[r2SCAN+SOC] BaYZn4 (Immm, no. 71): formation energy per atom = -0.26 eV per atom
[PET-MAD-S 1.6 (machine-learned potential)] Mg2PbSnS4 (P2/m, no. 10): formation energy per atom = -1.08 eV per atom
[SCAN] Cs2Ca2AsBi (P4mm, no. 99) (remark: doubtful: it includes the strain energy of another functional's geometry): formation energy per atom = -0.91 eV per atom
[HSE06+D3(BJ)] La2YF3At6 (Cm): formation energy per atom = -2.64 eV per atom
[r²SCAN] Ga2AlBN4 (P-42m, no. 111): formation energy per atom = -0.84 eV per atom
[DFT-LDA] MnIn4 (Im-3m, no. 229) (remark: doubtful: it includes the strain energy of another functional's geometry): formation energy per atom = 0.07 eV per atom
[r2SCAN+D3(BJ)] SnPdTe3S (Cm, no. 8) (remark: doubtful): formation energy per atom = -0.19 eV per atom
[vdW-DF] TiAgF6 (P-1): formation energy per atom = -2.76 eV per atom
[r²SCAN] Y3InN (Pm-3m): formation energy per atom = -1.20 eV per atom
[HSE] TiMoNiAu (P4mm, no. 99) (remark: doubtful: it includes the strain energy of another functional's geometry): formation energy per atom = -0.07 eV per atom
[r2SCAN+D3(BJ)-ATM] AuAg2In (I4/mmm, no. 139): formation energy per atom = -0.13 eV per atom
[r²SCAN] BaSr3Sn4O12 (P4/mmm, no. 123): formation energy per atom = -2.45 eV per atom
[r²SCAN] W2TiMoTe8 (Pmm2) (remark: doubtful: it includes the strain energy of another functional's geometry): formation energy per atom = -0.26 eV per atom
[r²SCAN] lead disulfide (I4/mcm, no. 140): formation energy per atom = -0.43 eV per atom
[GGA-PBEsol] PtPd2Cu (Cmmm, no. 65): formation energy per atom = -0.10 eV per atom
[DFT-LDA] Ti2CuAl3 (P3m1, no. 156) (remark: doubtful: it includes the strain energy of another functional's geometry): formation energy per atom = -0.10 eV per atom